PBEsol predicts that In6AlAs7 [R3m] has a G_Hill of 27.66 GPa, a polycrystalline Young's modulus (Hill) of 71.50 GPa, a C11 of 99.72 GPa, a C12 of 39.26 GPa, a C13 of 32.85 GPa and a C33 of 107.5 GPa.

GFN1-xTB (tight binding) gives Ga3AlSbAs3 [Pmm2] a G_Hill of 22.05 GPa, a polycrystalline Young's modulus (Hill) of 58.82 GPa, an isotropic Poisson ratio (VRH) of 0.334, a hardness (Vickers, empirical estimate) of 3.330 GPa, a polycrystalline longitudinal sound velocity of 4.233 km s⁻¹ and a polycrystalline transverse sound velocity of 2.115 km s⁻¹.

MACE-MPA-0 (machine-learned potential) gives CoSnSi [No. 216] a G_Hill of 38.95 GPa, a polycrystalline Young's modulus (Hill) of 106.7 GPa, a C11 of 197.7 GPa, a C12 of 105.2 GPa, a C44 of 34.71 GPa and an isotropic Poisson ratio (VRH) of 0.369.

PBEsol predicts that ordered Cd0.4Zn0.6S0.4Te0.6 [No. 160] has a G_Hill of 20.11 GPa, a polycrystalline Young's modulus (Hill) of 53.50 GPa, a C11 of 81.68 GPa, a C12 of 37.71 GPa, a C13 of 34.49 GPa and a C33 of 96.52 GPa.